Within optB88-vdW, a neutral Ti-on-W antisite defect (Ti_W) (next to 4 Nb, 6 Si and 2 W) in orthorhombic NbW₂TiSi₄ in Pmm2, #25 (32-atom cell, from the pure elements) (remark: doubtful: it includes the strain energy of another functional's geometry) is found to have a formation energy of -1.3 eV. A neutral Fe-on-Co antisite defect (Fe_Co) in orthorhombic Ni₅CoFe₂ in Pmmm, #47 (32-atom cell, from the pure elements) was studied in DFT-PBE, where its formation energy equals 0.1 eV. A neutral Sn-on-Pb antisite defect (Sn_Pb) (site 2 of 2) in orthorhombic SnTi₂Pb₃O₉ in Cmm2, #35 (30-atom cell, from the pure elements) was studied in DFT-PBE, where its formation energy equals 0.1 eV. Within DFT-PBE, a neutral Ag-on-Na antisite defect (Ag_Na) in triclinic Bi₃AgNa₂S₆ in P1̄, #2 (24-atom cell, from the pure elements) is found to have a formation energy of 2.1 eV. Within SCAN, a neutral Mg-on-Ga antisite defect (Mg_Ga) in hexagonal Ga₃Mg in P6₃/mmc, #194 (24-atom cell, Mg-rich) (remark: doubtful: it includes the strain energy of another functional's geometry) is found to have a formation energy of -0.5 eV. A neutral missing Hg atom (v_Hg) in rhombohedral HgCdSSe in R3m, #160 (28-atom cell, from the pure elements) was studied in PET-OMat-S (machine-learned potential), where its formation energy equals 2.1 eV. Within PET-OMat-S (machine-learned potential), a neutral missing Al atom (v_Al) (site 3 of 3) in monoclinic AlGaP₂ in Cm, #8 (36-atom cell, from the pure elements) is found to have a formation energy of 4.9 eV. Within DFT-PBEsol, a neutral missing Si atom (v_Si) in orthorhombic CaSrSi in Pnma, #62 (24-atom cell, from the pure elements) is found to have a formation energy of 2.5 eV.